Within mBEEF, Ca2N2Cl (C2/c) (remark: doubtful: it includes the strain energy of another functional's geometry) is found to have an E_form of -1.31 eV atom⁻¹. Within LDA, Hf3Ga5 (Pmmm) (remark: doubtful: it includes the strain energy of another functional's geometry) is found to have an E_form of -0.49 eV atom⁻¹. HfPt2Se3Te3 (P3m1) was studied in r2SCAN+rVV10, where its E_form equals -0.59 eV atom⁻¹. Within OFR2, VMnPd6 (P4/mmm) is found to have an E_form of -0.28 eV atom⁻¹. Ta2As2P (Cm) was studied in PBEsol, where its E_form equals -0.47 eV atom⁻¹. Within r2SCAN+D3(BJ), WVS4 (Cm) is found to have an E_form of -1.01 eV atom⁻¹. Within WC, Cu2TiS3 (Cc) (remark: doubtful: it includes the strain energy of another functional's geometry) is found to have an E_form of -0.76 eV atom⁻¹. Within r2SCAN, Sc5Sb4Se (I4/m) is found to have an E_form of -1.27 eV atom⁻¹.